First-principles data

* AsKMg [P4/nmm], at 600 K: r2SCAN+rVV10 size of cubic forces relative to harmonic forces in per cent for classical thermal motion 26, percentage share of four-phonon interactions in the scattering of heat-conducting phonons 18, percentage of κ_lat carried by phonon coherences 5
* BaCa2SrTe4 [P2/m], at 300 K: r2SCAN+rVV10 size of cubic forces relative to harmonic forces in per cent for classical thermal motion 20, percentage share of four-phonon interactions in the scattering of heat-conducting phonons 10, percentage of κ_lat carried by phonon coherences 3
* Ag2InGaS4 [I-4], at 300 K: DFT (r2SCAN) size of cubic forces relative to harmonic forces in per cent for classical thermal motion 22, percentage share of four-phonon interactions in the scattering of heat-conducting phonons 35, percentage of κ_lat carried by phonon coherences 13
* Al2S2Te [I41md], at 300 K: r2SCAN+rVV10 size of cubic forces relative to harmonic forces in per cent for classical thermal motion 17, percentage share of four-phonon interactions in the scattering of heat-conducting phonons 7, percentage of κ_lat carried by phonon coherences 2